Relaxed structures from a DFT study of a Ge dangling bond (backed by two Ge and one O) near the interface of SiO2 on Ge(001)

They can include metastable forms and reference structures, such as a clean host or a free molecule. Learned potentials proposed many of the starting structures, and made any amorphous part.

A reaction's end (Ge96H6NO71Si30, net moment 1 μB), relaxed in r2SCAN:
204
Lattice="11.3532 0 0 0 11.3532 0 -0.0758 -0.4005 28.642" pbc="T T T"
O 0.033 5.724 0.337
O 5.68 11.255 0.344
Ge 9.846 10.144 0.647
Ge 6.986 6.896 0.791
Ge 10.314 4.412 0.859
Ge 6.733 1.146 1.04
Ge 3.679 3.728 1.03
Ge 4.543 10.084 1.019
Ge 2.04 1.884 1.092
Ge 1.17 6.82 1.144
Ge 8.472 5.49 2.142
Ge 11.199 8.604 2.146
Ge 0.086 2.768 2.275
Ge 5.495 2.762 2.345
Ge 5.688 8.37 2.284
Ge 8.464 11.303 2.277
Ge 2.892 -0.029 2.351
Ge 2.74 5.493 2.424
Ge 9.934 1.359 3.645
Ge 7.062 4.14 3.643
Ge 9.852 7.046 3.574
Ge 1.366 9.87 3.627
Ge 4.231 6.972 3.689
Ge 7.121 9.799 3.709
Ge 4.259 1.299 3.863
Ge 1.351 4.138 3.87
Ge 8.483 2.737 5.071
Ge 5.667 5.564 5.094
Ge 11.253 5.641 5.1
Ge 2.775 8.417 5.052
Ge 8.503 8.381 5.121
Ge 11.326 11.269 5.083
Ge 2.802 2.713 5.227
Ge 5.697 11.204 5.163
Ge 7.105 1.308 6.539
Ge 9.86 4.188 6.508
Ge 1.373 7.017 6.519
Ge 7.062 6.98 6.531
Ge 4.2 9.804 6.516
Ge 9.925 9.825 6.516
Ge 1.357 1.296 6.573
Ge 4.254 4.161 6.556
Ge 11.285 2.758 7.92
Ge 2.796 5.575 7.93
Ge 5.618 8.381 7.922
Ge 8.494 11.222 7.939
Ge 5.655 2.713 7.954
Ge 8.459 5.563 7.961
Ge 11.32 8.417 7.962
Ge 2.786 11.22 7.95
Ge 9.892 1.32 9.333
Ge 7.039 9.799 9.335
Ge 4.214 1.286 9.36
Ge 1.376 4.145 9.35
Ge 7.06 4.137 9.386
Ge 4.221 6.975 9.363
Ge 9.893 6.976 9.377
Ge 1.375 9.832 9.396
Ge 11.288 -0.07 10.768
Ge 2.766 2.69 10.764
Ge 8.468 2.685 10.773
Ge 5.623 5.542 10.787
Ge 11.313 5.541 10.784
Ge 2.81 8.397 10.767
Ge 8.433 8.378 10.766
Ge 5.612 11.19 10.762
Ge 9.832 9.863 12.135
Ge 7.04 1.243 12.166
Ge 1.35 1.306 12.244
Ge 4.204 4.093 12.174
Ge 9.908 4.073 12.191
Ge 1.399 6.988 12.165
Ge 7.026 6.971 12.23
Ge 4.201 9.796 12.23
Ge 11.307 8.489 13.467
Ge 2.73 -0.165 13.631
Ge 8.386 -0.174 13.643
Ge 5.595 2.604 13.565
Ge 2.823 5.546 13.567
Ge 8.473 5.482 13.555
Ge 11.283 2.696 13.714
Ge 5.589 8.369 13.677
Ge 9.95 6.988 14.797
Ge 7.017 4.04 14.938
Ge 4.138 1.24 15.037
Ge 9.844 1.168 15.111
Ge 1.372 4.246 15.058
Ge 4.176 6.949 15.099
Ge 1.35 9.763 15.081
Ge 6.974 9.771 15.141
H 10.453 4.238 16.16
Ge 0.467 6.295 16.211
Ge 3.024 2.987 16.318
Ge 5.481 5.268 16.331
Ge 2.318 7.921 16.338
Ge 8.693 8.431 16.258
Ge 8.431 2.678 16.407
Ge 5.439 -0.204 16.517
Ge 10.997 10.846 16.494
N 9.825 3.964 16.914
O 4.234 4.151 16.902
O 9.94 9.493 16.904
H 9.445 4.818 17.325
O 6.436 0.95 17.428
H 10.393 3.53 17.643
O 8.249 7.576 17.738
O 6.503 5.583 17.778
O 10.951 6.233 17.802
H 2.541 8.222 17.817
O 4.544 10.315 17.831
O 2.388 2.364 17.871
O 5.652 7.963 18.128
O 11.26 0.014 18.183
O 8.189 2.565 18.179
Si 6.928 7.004 18.449
Si 6.838 1.848 18.713
O 1.075 4.432 18.81
Si 5.155 9.281 18.921
O 5.724 2.934 19.075
Si 2.168 3.298 19.168
Si 0.123 5.671 19.222
O 8.942 10.643 19.37
Si 10.553 10.764 19.517
O 3.477 4.106 19.622
O 6.452 9.863 19.667
O 11.089 9.278 19.876
O 0.861 6.882 19.991
O 7.284 6.966 20.049
O 4.064 8.84 20.006
O 7.095 1 20.052
O 10.248 5.05 20.07
Si 4.946 3.8 20.17
Si 7.592 10.828 20.23
O 1.703 2.404 20.434
O 5.553 5.241 20.473
O 10.888 0.416 20.738
Si 0.51 8.242 20.811
O 9.578 2.674 21.128
Si 6.846 5.87 21.171
Si 9.527 4.285 21.303
O 7.989 4.742 21.311
Si 3.404 8.412 21.407
O 1.872 8.929 21.353
O 4.92 3.033 21.59
O 3.356 6.792 21.554
O 7.817 10.55 21.798
Si 10.425 1.481 21.852
O 1.663 4.568 21.88
Si 1.606 2.921 21.974
O 11.026 7.768 22.119
Si 2.628 5.726 22.54
O 0.312 2.204 22.586
O 4.207 9.112 22.622
O 10.28 4.662 22.689
O 6.446 6.404 22.656
O 2.807 2.477 22.946
O 9.62 0.687 23.003
Si 4.186 3.321 23.005
Si 8.15 0.046 23.139
O 7.144 1.293 23.339
O 3.815 4.883 23.266
O 1.699 6.619 23.515
O 4.82 0.19 23.585
Si 0.309 7.465 23.587
Si 4.339 10.045 23.942
O 8.291 5.362 24.122
Si 5.798 1.302 24.228
O 5.132 2.77 24.165
Si 9.879 5.186 24.166
Si 7.027 6.341 24.183
O 0.577 8.893 24.271
O 10.609 6.599 24.44
O 7.971 10.39 24.383
O 7.503 7.829 24.555
O 2.883 10.201 24.604
O 5.484 9.44 24.926
Si 7.083 9.27 25.143
Si 1.609 9.535 25.322
O 10.227 4.164 25.369
O 6.111 5.742 25.397
O 6.127 1.027 25.793
O 8.324 2.465 26.039
O 0.794 10.62 26.209
O 2.186 8.346 26.256
Si 9.224 3.713 26.565
H 9.688 8.017 26.603
O 7.505 9.309 26.712
Si 6.914 2.072 26.754
Si 6.549 4.996 26.795
O 6.038 3.452 26.854
O 8.183 4.937 26.907
Si 8.681 8.546 27.549
Si 2.461 8.396 27.843
Si 0.821 10.899 27.81
O 9.982 3.273 27.911
O 1.696 0.88 28.064
O 5.962 5.771 28.098
O 7.271 1.479 28.196
H 3.948 3.685 28.236
O 3.967 8.876 28.158
O 2.132 6.954 28.451
O 8.116 7.395 28.51
O 1.473 9.544 28.478
O 10.756 -0.28 28.562

A reaction's end (Ge96H6NO71Si30, net moment 1 μB), relaxed in HSE06:
204
Lattice="11.3532 0 0 0 11.3532 0 -0.0758 -0.4005 28.642" pbc="T T T"
O 0.022 5.716 0.365
O 5.677 11.234 0.368
Ge 9.866 10.125 0.651
Ge 6.986 6.883 0.799
Ge 10.316 4.398 0.877
Ge 6.732 1.125 1.043
Ge 3.687 3.707 1.041
Ge 4.548 10.062 1.038
Ge 2.044 1.867 1.102
Ge 1.174 6.805 1.141
Ge 8.476 5.479 2.153
Ge 11.21 8.588 2.155
Ge 0.092 2.753 2.287
Ge 5.694 8.349 2.304
Ge 8.472 11.285 2.275
Ge 5.5 2.74 2.359
Ge 2.747 5.479 2.424
Ge 2.894 11.305 2.36
Ge 9.937 1.342 3.649
Ge 7.066 4.124 3.65
Ge 9.857 7.032 3.581
Ge 1.371 9.854 3.639
Ge 4.232 6.953 3.701
Ge 7.131 9.784 3.716
Ge 4.26 1.28 3.874
Ge 1.359 4.126 3.876
Ge 8.488 2.72 5.076
Ge 5.67 5.545 5.102
Ge 11.257 5.627 5.105
Ge 2.779 8.4 5.061
Ge 8.51 8.366 5.13
Ge 11.327 11.254 5.089
Ge 2.806 2.698 5.233
Ge 5.703 11.185 5.169
Ge 7.109 1.292 6.544
Ge 9.867 4.171 6.512
Ge 1.377 7 6.527
Ge 7.066 6.962 6.536
Ge 4.206 9.786 6.522
Ge 9.929 9.809 6.524
Ge 1.36 1.28 6.578
Ge 4.259 4.143 6.564
Ge 11.289 2.74 7.926
Ge 2.799 5.557 7.936
Ge 5.621 8.362 7.928
Ge 8.497 11.205 7.945
Ge 5.66 2.694 7.96
Ge 8.462 5.543 7.965
Ge 11.324 8.399 7.97
Ge 2.789 11.202 7.953
Ge 9.895 1.302 9.339
Ge 7.04 9.781 9.34
Ge 4.216 1.266 9.364
Ge 1.382 4.125 9.357
Ge 7.063 4.118 9.391
Ge 4.224 6.955 9.368
Ge 9.895 6.956 9.38
Ge 1.378 9.815 9.401
Ge 11.29 -0.091 10.773
Ge 2.77 2.668 10.771
Ge 8.469 2.665 10.779
Ge 5.625 5.521 10.79
Ge 11.314 5.519 10.787
Ge 2.811 8.377 10.77
Ge 8.433 8.358 10.768
Ge 5.611 11.17 10.769
Ge 9.833 9.839 12.137
Ge 7.038 1.224 12.172
Ge 1.352 1.284 12.249
Ge 4.214 4.067 12.181
Ge 9.911 4.051 12.195
Ge 1.398 6.967 12.166
Ge 7.027 6.952 12.231
Ge 4.199 9.774 12.236
Ge 11.305 8.462 13.471
Ge 2.726 -0.191 13.638
Ge 5.603 2.583 13.584
Ge 2.825 5.524 13.56
Ge 8.475 5.463 13.551
Ge 8.377 11.149 13.641
Ge 11.28 2.668 13.717
Ge 5.584 8.345 13.678
Ge 9.945 6.963 14.8
Ge 7.033 4.032 14.948
Ge 4.133 1.213 15.044
Ge 1.378 4.221 15.048
Ge 9.835 1.135 15.104
Ge 4.17 6.921 15.095
Ge 1.342 9.734 15.085
Ge 6.965 9.748 15.143
Ge 0.457 6.259 16.208
Ge 3.02 2.962 16.324
H 10.624 4.032 16.254
Ge 5.476 5.248 16.335
Ge 2.31 7.887 16.334
Ge 8.684 8.407 16.257
Ge 8.458 2.673 16.408
Ge 5.438 -0.224 16.527
Ge 10.987 10.815 16.495
O 4.241 4.115 16.878
O 9.915 9.481 16.897
N 9.918 3.852 16.966
H 9.618 4.757 17.332
O 6.431 0.939 17.422
H 10.377 3.378 17.742
O 8.231 7.542 17.722
O 6.468 5.574 17.788
O 10.952 6.183 17.804
H 2.546 8.189 17.812
O 4.557 10.304 17.849
O 2.382 2.364 17.881
O 5.653 7.957 18.141
O 11.259 -0.015 18.178
O 8.181 2.546 18.166
Si 6.917 6.984 18.452
Si 6.84 1.826 18.707
O 1.099 4.429 18.842
Si 5.164 9.271 18.939
O 5.734 2.907 19.095
Si 2.192 3.295 19.183
Si 0.137 5.661 19.234
O 8.957 10.617 19.388
Si 10.564 10.755 19.524
O 3.505 4.101 19.612
O 6.463 9.845 19.682
O 11.106 9.283 19.908
O 7.113 0.978 20.04
O 0.862 6.891 19.979
O 7.281 6.945 20.048
O 4.077 8.829 20.025
O 10.278 5.043 20.101
Si 4.959 3.777 20.184
Si 7.604 10.81 20.236
O 1.747 2.4 20.454
O 5.581 5.204 20.508
O 10.898 0.432 20.722
Si 0.527 8.236 20.825
O 9.594 2.676 21.148
Si 6.867 5.859 21.185
Si 9.553 4.284 21.33
O 8.022 4.75 21.333
Si 3.419 8.403 21.424
O 1.89 8.918 21.363
O 4.896 3.006 21.598
O 3.369 6.785 21.581
O 7.826 10.544 21.804
Si 10.441 1.478 21.853
O 1.692 4.556 21.9
Si 1.629 2.912 21.992
O 11.058 7.75 22.135
O 0.329 2.193 22.586
Si 2.649 5.713 22.565
O 4.219 9.107 22.635
O 10.298 4.65 22.719
O 6.474 6.401 22.666
O 9.639 0.672 22.995
O 2.81 2.469 22.986
Si 4.191 3.306 23.022
Si 8.17 0.035 23.142
O 3.835 4.87 23.285
O 7.166 1.279 23.351
O 1.718 6.599 23.539
O 4.839 0.185 23.588
Si 0.335 7.452 23.604
Si 4.358 10.043 23.95
O 8.314 5.368 24.142
Si 5.818 1.292 24.232
O 5.154 2.759 24.165
Si 9.898 5.183 24.191
Si 7.047 6.338 24.194
O 0.607 8.881 24.28
O 7.995 10.378 24.382
O 10.635 6.591 24.458
O 7.513 7.826 24.565
O 2.906 10.202 24.612
O 5.506 9.443 24.929
Si 7.104 9.268 25.148
Si 1.634 9.533 25.328
O 10.235 4.162 25.396
O 6.131 5.739 25.406
O 6.139 1.024 25.797
O 8.332 2.458 26.06
O 0.815 10.615 26.211
O 2.217 8.349 26.259
Si 9.229 3.705 26.585
H 9.68 7.973 26.619
O 7.53 9.313 26.712
Si 6.917 2.068 26.762
Si 6.557 4.987 26.802
O 6.043 3.447 26.851
O 8.187 4.925 26.922
Si 8.687 8.535 27.558
Si 2.469 8.382 27.848
Si 0.835 10.889 27.811
O 9.977 3.266 27.933
O 1.698 0.871 28.076
O 5.973 5.752 28.108
O 7.251 1.476 28.205
H 3.958 3.658 28.244
O 3.972 8.832 28.195
O 2.106 6.941 28.433
O 8.092 7.416 28.534
O 1.492 9.539 28.477
O 10.77 -0.307 28.557

A reaction's end (Ge96H6NO71Si30, net moment 1 μB), relaxed in HSE06:
204
Lattice="11.3532 0 0 0 11.3532 0 -0.0758 -0.4005 28.642" pbc="T T T"
O 11.338 5.71 0.383
O 5.652 11.221 0.385
Ge 9.865 10.118 0.637
Ge 6.952 6.876 0.804
Ge 10.285 4.384 0.882
Ge 6.707 1.117 1.05
Ge 2.022 1.856 1.117
Ge 3.666 3.694 1.056
Ge 1.15 6.794 1.145
Ge 4.53 10.048 1.065
Ge 8.445 5.469 2.156
Ge 11.19 8.58 2.157
Ge 0.065 2.745 2.294
Ge 5.67 8.333 2.327
Ge 8.457 11.271 2.263
Ge 5.475 2.724 2.373
Ge 2.721 5.47 2.429
Ge 2.87 11.293 2.376
Ge 9.829 7.025 3.578
Ge 1.343 9.842 3.648
Ge 9.907 1.33 3.651
Ge 7.036 4.116 3.657
Ge 4.199 6.942 3.713
Ge 7.113 9.777 3.716
Ge 4.233 1.271 3.886
Ge 1.33 4.119 3.879
Ge 8.463 2.716 5.083
Ge 5.644 5.54 5.11
Ge 11.229 5.623 5.105
Ge 2.753 8.395 5.075
Ge 8.489 8.361 5.131
Ge 11.303 11.25 5.094
Ge 2.777 2.694 5.236
Ge 5.682 11.176 5.174
Ge 7.081 1.287 6.546
Ge 9.84 4.17 6.514
Ge 1.343 6.993 6.53
Ge 7.041 6.962 6.536
Ge 4.181 9.781 6.527
Ge 9.9 9.808 6.524
Ge 1.335 1.276 6.581
Ge 4.226 4.139 6.564
Ge 11.266 2.741 7.924
Ge 2.775 5.56 7.94
Ge 5.601 8.363 7.931
Ge 5.637 2.7 7.959
Ge 8.441 5.55 7.966
Ge 11.302 8.407 7.968
Ge 2.773 11.205 7.958
Ge 8.476 11.21 7.951
Ge 9.873 1.31 9.34
Ge 7.013 9.789 9.344
Ge 4.205 1.27 9.365
Ge 1.354 4.125 9.351
Ge 7.037 4.125 9.383
Ge 4.2 6.961 9.366
Ge 9.87 6.973 9.375
Ge 1.356 9.819 9.397
Ge 11.277 -0.078 10.772
Ge 2.768 2.687 10.764
Ge 8.443 2.677 10.769
Ge 5.609 5.535 10.788
Ge 11.298 5.542 10.774
Ge 2.795 8.391 10.767
Ge 8.42 8.39 10.776
Ge 5.612 11.191 10.789
Ge 7.056 1.24 12.204
Ge 1.342 1.304 12.226
Ge 4.199 4.084 12.178
Ge 9.868 4.088 12.158
Ge 1.393 6.969 12.158
Ge 7.012 6.969 12.215
Ge 4.176 9.798 12.232
Ge 9.809 9.884 12.154
Ge 11.282 8.467 13.434
Ge 8.439 5.485 13.55
Ge 5.594 2.607 13.578
Ge 11.298 2.753 13.638
Ge 2.827 5.544 13.566
Ge 2.711 -0.158 13.651
Ge 8.457 -0.109 13.726
Ge 5.588 8.385 13.66
Ge 9.933 6.972 14.766
Ge 7.014 4.036 14.944
Ge 4.137 1.242 15.048
Ge 1.345 4.242 15.02
Ge 1.323 9.705 15.038
Ge 4.163 6.966 15.069
Ge 6.973 9.788 15.125
Ge 10.166 1.452 15.417
Ge 0.372 6.183 16.189
Ge 8.649 8.387 16.223
Ge 2.986 2.986 16.298
Ge 5.444 5.277 16.303
Ge 2.244 7.836 16.291
H -0.004 1.977 16.371
Ge 8.637 3.013 16.444
Ge 5.487 -0.165 16.528
Ge 10.986 10.738 16.522
N 9.795 4.409 16.741
O 4.182 4.172 16.831
O 9.851 9.467 16.898
H 9.307 5.152 17.233
O 6.547 0.94 17.397
H 10.463 4.044 17.413
O 8.213 7.455 17.653
H 2.542 8.228 17.738
O 6.359 5.605 17.798
O 4.572 10.374 17.829
O 2.408 2.372 17.865
O 11.1 6.378 17.857
O 8.229 2.674 18.145
O 5.684 8.047 18.116
O -0.049 -0.135 18.2
Si 6.884 7 18.43
Si 6.935 1.875 18.656
O 1.164 4.484 18.788
Si 5.164 9.338 18.929
O 5.748 2.879 19.045
Si 2.208 3.313 19.157
Si 0.221 5.712 19.24
O 8.974 10.552 19.404
O 3.539 4.074 19.623
Si 10.578 10.706 19.555
O 6.431 9.935 19.705
O 7.242 1.04 19.995
O 7.254 6.972 20.023
O 4.065 8.865 19.995
O 11.117 9.244 19.971
O 10.366 5.081 20.104
O 0.962 6.883 20.065
Si 5.003 3.741 20.162
Si 7.628 10.85 20.23
O 1.718 2.429 20.418
O 5.63 5.162 20.503
O 10.897 0.419 20.723
Si 0.569 8.222 20.883
O 9.638 2.702 21.126
Si 6.898 5.864 21.161
Si 9.614 4.311 21.305
O 8.091 4.8 21.302
Si 3.45 8.421 21.413
O 1.919 8.934 21.423
O 4.959 2.966 21.578
O 3.418 6.803 21.568
Si 10.462 1.493 21.837
O 7.823 10.593 21.805
O 1.716 4.569 21.886
Si 1.642 2.925 21.962
O 11.085 7.727 22.18
Si 2.691 5.719 22.537
O 0.358 2.193 22.575
O 6.506 6.4 22.647
O 4.28 9.117 22.611
O 10.334 4.647 22.72
O 2.84 2.468 22.93
O 9.65 0.709 22.993
Si 4.224 3.295 22.98
Si 8.187 0.065 23.146
O 3.882 4.863 23.232
O 7.181 1.302 23.385
O 1.778 6.595 23.542
O 4.854 0.19 23.586
Si 0.38 7.42 23.635
Si 4.391 10.04 23.934
O 8.348 5.375 24.141
Si 5.819 1.3 24.24
O 5.152 2.762 24.162
Si 9.929 5.162 24.192
Si 7.079 6.344 24.171
O 0.627 8.853 24.315
O 8.025 10.393 24.38
O 10.698 6.546 24.498
O 7.547 7.833 24.539
O 2.935 10.176 24.598
O 5.538 9.447 24.92
Si 7.135 9.271 25.128
Si 1.669 9.519 25.332
O 10.232 4.127 25.398
O 6.156 5.753 25.387
O 6.114 1.031 25.812
O 8.313 2.451 26.076
O 0.855 10.608 26.214
O 2.255 8.342 26.271
Si 9.22 3.695 26.586
H 9.658 7.882 26.651
O 7.553 9.299 26.698
Si 6.893 2.077 26.77
O 6.032 3.465 26.849
Si 6.56 5 26.785
O 8.19 4.926 26.928
Si 8.681 8.509 27.564
Si 0.849 10.877 27.812
O 9.963 3.252 27.939
Si 2.47 8.362 27.861
O 1.703 0.862 28.09
O 5.968 5.774 28.085
O 7.212 1.491 28.222
O 3.972 8.791 28.236
H 3.942 3.64 28.259
O 2.076 6.923 28.432
O 1.498 9.526 28.488
O 10.779 -0.318 28.554
O 8.059 7.463 28.604
